Calculated properties

crystal  case  theory  remark  contribution of manganese 4s atomic orbitals to the molecular orbital holding the excess electron in the relaxed anion [%]  contribution of manganese 3d atomic orbitals to the molecular orbital holding the excess electron in the relaxed anion [%]  proportion of the added electron's orbital lying outside the occupied shells of the free atoms at the optimized anion geometry [%]  excess-electron orbital RMS radius (optimised anion) [Å]
gaseous Mn(CO)  name: carbonylmanganese  ωB97M-V//ωB97X-D3(BJ)  spin-contaminated  78  10  9  2.3